Computed values

rhombohedral NiCrSe2 (R3m) was studied in r²SCAN, where its volume per atom equals 18 Å³ per atom. orthorhombic KBa2LaS4 (Cmmm) (start: HSE06) was studied in GW (G0W0@HSE06), where its calculated E_gap equals 4.1 eV. Within r²SCAN, ZrNbGa (I4/mmm) (no spin) is found to have a formation energy from the elements of -0.5 eV/atom. δ-ZnCl2 was studied in r2SCAN+rVV10, where its net magnetization equals 0.0 μB per atom. orthorhombic Na2PdH3 (Immm) was studied in r2SCANh, where its calculated E_gap equals 0.6 eV. Within r²SCAN, tetragonal LiTlO2 (I-42d) is found to have a volume per atom of 14 Å³ per atom. Within r2SCAN+rVV10, trigonal Na2Pt(OH)6 (P-3) is found to have a net magnetization of 0.0 μB per atom. Within r2SCAN+rVV10, tetragonal ZrMnSi (P4/nmm) is found to have a largest atomic magnetic moment of 2.50 μB, a μ_0M_s of 0.00 T, a magnitude of the spin polarization at the Fermi level of 0.0 % and a lowest energy among non-FM spin configurations, referenced to FM of -10 meV per magnetic atom.